We ran PET-OMat-S (machine-learned potential) on a neutral silver self-interstitial (Ag<sub>i</sub>) in gold silver antimonide (Au<sub>4</sub>Ag<sub>7</sub>Sb) in No. 12 (36-atom cell, chemical potentials of the pure elements) and found that its ΔE<sub>f</sub> is 2.1 eV.
We ran PBEsol on a neutral vacant arsenic site (VAs) (site 2 of 4) in gallium aluminum arsenide (GaAl<sub>3</sub>As<sub>4</sub>) in No. 160 (biaxially strained by -2% in the (0001) plane ({111} in cubic notation), cell of 32 atoms, elemental reference states) and found that its ΔE<sub>f</sub> is 3.5 eV.
We ran r2SCAN on a neutral arsenic-on-antimony antisite (AsSb) (next to 4 Ga) in AlGa<sub>3</sub>As<sub>2</sub>Sb<sub>2</sub> in No. 6 (32-atom cell, chemical potentials of the pure elements) and found that its ΔE<sub>f</sub> is -0.5 eV.
We ran r2SCAN on a neutral vacant niobium site (VNb) in intermetallic HfTa<sub>2</sub>Nb<sub>2</sub> in No. 166 (35-atom cell, chemical potentials of the pure elements) and found that its ΔE<sub>f</sub> is 1.9 eV.
We ran OFR2 on a neutral vacant copper site (VCu) in intermetallic Co<sub>4</sub>Cu in No. 139 (supercell size: 25 atoms, chemical potential limit: Cu-rich) (remark: doubtful: it includes the strain energy of another functional's geometry) and found that its ΔE<sub>f</sub> is 1.5 eV.
When a neutral vacant oxygen site (VO) (site 6 of 7) in Al<sub>3</sub>TaLaSr<sub>3</sub>O<sub>12</sub> in No. 38 (40-atom cell, chemical potentials of the pure elements) is calculated with HSE06 (remark: doubtful: it includes the strain energy of another functional's geometry), the ΔE<sub>f</sub> is -1.4 eV.
When a neutral oxygen interstitial defect (O<sub>i</sub>) in cesium potassium sulfide (CsKS) in No. 129 (24-atom cell, chemical potentials of the pure elements) is calculated with PBEsol+D3(BJ) (remark: doubtful: it includes the strain energy of another functional's geometry), the ΔE<sub>f</sub> is -1.7 eV.
When a neutral xenon interstitial defect (Xe<sub>i</sub>) in monoclinic YKRb<sub>2</sub>F<sub>6</sub> (40-atom cell, chemical potentials of the pure elements) is calculated with r2SCAN, the ΔE<sub>f</sub> is 1.5 eV.
When a neutral vacant platinum site (VPt) (site 6 of 7) in intermetallic Pt<sub>13</sub>Ag<sub>3</sub> in No. 38 (supercell size: 32 atoms, chemical potential limit: Pt-rich) is calculated with HSE06 (remark: doubtful: it includes the strain energy of another functional's geometry), the ΔE<sub>f</sub> is 1.1 eV.
When a neutral vacant iron site (VFe) in lithium thallium iron fluoride (LiTl<sub>2</sub>FeF<sub>6</sub>) in No. 225 (40-atom cell, chemical potentials of the pure elements) is calculated with HSE06 (remark: doubtful: it includes the strain energy of another functional's geometry), the ΔE<sub>f</sub> is 7.2 eV.
We ran r2SCAN on a neutral vacant hafnium site (VHf) (8-fold site) in intermetallic Hf<sub>4</sub>MoPd<sub>3</sub> in No. 123 (32-atom cell, chemical potentials of the pure elements) and found that its ΔE<sub>f</sub> is 1.7 eV.
When a neutral Mo interstitial in TaWMo2Se8 in Cm (24-atom cell, from the pure elements) is calculated with OFR2 (remark: doubtful: it includes the strain energy of another functional's geometry), the ΔE<sub>f</sub> is 1.5 eV.
We ran PBEsol on a neutral vacant iridium site (VIr) in potassium copper iridium hydride (K<sub>2</sub>CuIrH<sub>6</sub>) in No. 164 (60-atom cell, chemical potentials of the pure elements) (remark: doubtful: the cell's symmetry or starting geometry may have kept it from a lower structure) and found that its ΔE<sub>f</sub> is 4.9 eV.
We ran r2SCAN on a neutral missing Nb atom (Va_Nb) (site 2 of 2) in VWNb₂S₈ in Pmm2, no. 25 (24-atom supercell, elemental reference states) (remark: doubtful: it includes the strain energy of another functional's geometry) and found that its ΔE<sub>f</sub> is 5.0 eV.
When a neutral F interstitial in In3Al2N3As2 in Cm (30-atom cell, from the pure elements) is calculated with OFR2 (remark: doubtful: it includes the strain energy of another functional's geometry), the ΔE<sub>f</sub> is -2.6 eV.
We ran SOGGA on a neutral molybdenum-on-tantalum antisite (MoTa) in intermetallic Ta<sub>2</sub>Mo<sub>3</sub> in No. 139 (supercell size: 25 atoms, chemical potential limit: Mo-rich) (remark: doubtful: it includes the strain energy of another functional's geometry) and found that its ΔE<sub>f</sub> is 0.0 eV.
When a neutral sulfur-on-gallium antisite (SGa) (next to 1 In and 3 S) in Ga<sub>2</sub>In<sub>6</sub>Se<sub>7</sub>S in No. 156 (48-atom cell, chemical potentials of the pure elements) is calculated with LDA (remark: doubtful: it includes the strain energy of another functional's geometry), the ΔE<sub>f</sub> is 1.5 eV.
When a neutral vacant oxygen site (Va<sub>O</sub>) (site 4 of 4) in barium vanadium oxide (Ba<sub>2</sub>V<sub>5</sub>O<sub>9</sub>) in No. 123 (32-atom cell, chemical potentials of the pure elements) is calculated with r2SCAN+rVV10 (remark: doubtful), the ΔE<sub>f</sub> is 5.6 eV.
When a neutral magnesium-on-barium antisite (MgBa) (13-fold site) in intermetallic Ba<sub>4</sub>MgIn in No. 123 (24-atom cell, chemical potentials of the pure elements) is calculated with PET-OMAD-S (machine-learned potential), the ΔE<sub>f</sub> is 0.7 eV.
When a neutral Ti vacancy in TiPd5Sb in P4/mmm (28-atom cell, from the pure elements) is calculated with PBEsol, the ΔE<sub>f</sub> is 2.7 eV.
When a neutral vacant phosphorus site (VP) (4-fold site) in yttrium manganese nickel phosphide (Y<sub>2</sub>MnNi<sub>4</sub>P<sub>3</sub>) in No. 115 (40-atom cell, chemical potentials of the pure elements) is calculated with HSE06 (remark: doubtful: it includes the strain energy of another functional's geometry), the ΔE<sub>f</sub> is 3.7 eV.
We ran PBEsol on a neutral vacant ruthenium site (VRu) in ruthenium silver fluoride (RuAgF<sub>6</sub>) in No. 148 (32-atom cell, chemical potentials of the pure elements) and found that its ΔE<sub>f</sub> is 8.5 eV.
We ran r2SCAN on a neutral vacant copper site (VCu) (next to 4 Ag, 6 Cu and 2 Ni) in intermetallic NiAgCu<sub>6</sub> in No. 6 (32-atom cell, chemical potentials of the pure elements) and found that its ΔE<sub>f</sub> is 0.8 eV.
When a neutral vacant copper site (VCu) (site 3 of 6) in intermetallic Cu<sub>11</sub>Ga<sub>3</sub> in No. 6 (supercell size: 28 atoms, chemical potential limit: Ga-rich) is calculated with PBEsol, the ΔE<sub>f</sub> is 0.9 eV.
When a neutral vacant aluminum site (VAl) in intermetallic Ca<sub>3</sub>ZnAl<sub>3</sub>Sn<sub>2</sub> in No. 157 (27-atom cell, chemical potentials of the pure elements) is calculated with LDA (remark: doubtful: it includes the strain energy of another functional's geometry), the ΔE<sub>f</sub> is 1.1 eV.
When a neutral aluminum-on-calcium antisite (AlCa) (4-fold site) in intermetallic Ca<sub>4</sub>ZnAl in No. 123 (24-atom cell, chemical potentials of the pure elements) is calculated with PBEsol, the ΔE<sub>f</sub> is 0.0 eV.
When a neutral missing Hf atom (VHf) in TaHfS₂Te₂ in P3m1, no. 156 (24-atom supercell, elemental reference states) is calculated with LDA (remark: doubtful: it includes the strain energy of another functional's geometry), the ΔE<sub>f</sub> is 4.4 eV.
We ran PBEsol on a neutral Zn vacancy (site 3 of 7) in Au3Zn13 in Amm2 (32-atom cell, Au-rich) and found that its ΔE<sub>f</sub> is 0.2 eV.
We ran MACE-MPA-0 (machine-learned potential) on a neutral vacant zinc site (VZn) in magnesium zinc oxide (Mg<sub>2</sub>ZnO<sub>3</sub>) in No. 40 (24-atom cell, chemical potentials of the pure elements) and found that its ΔE<sub>f</sub> is 4.4 eV.
When a neutral vacant arsenic site (VAs) (site 2 of 5) in Al<sub>3</sub>Ga<sub>3</sub>As<sub>5</sub>Sb in No. 6 (24-atom cell, chemical potentials of the pure elements) is calculated with r2SCAN, the ΔE<sub>f</sub> is 3.5 eV.
When a neutral vacant tin site (VSn) in intermetallic YPdSn in No. 157 (27-atom cell, chemical potentials of the pure elements) is calculated with PBEsol, the ΔE<sub>f</sub> is 2.7 eV.
When a neutral vacant germanium site (VGe) (site 2 of 10) in Ge<sub>10</sub>SiC in No. 8 (36-atom cell, chemical potentials of the pure elements) is calculated with HSE06 (remark: doubtful: it includes the strain energy of another functional's geometry), the ΔE<sub>f</sub> is 2.7 eV.